amorphous SiO2 film surface with an areal OH density of 4.1/nm², pentakis(dimethylamido)tantalum adsorbed, slab cell with a surface area of 1.45 nm²
functional: HSE06-D3(BJ)//r2SCAN+rVV10
remark: not checked against measurements; one patch of a glass that a learned potential made; the slab has a lower form
adsorption energy for molecular (undissociated) adsorption, negative if favourable: -1.28 eV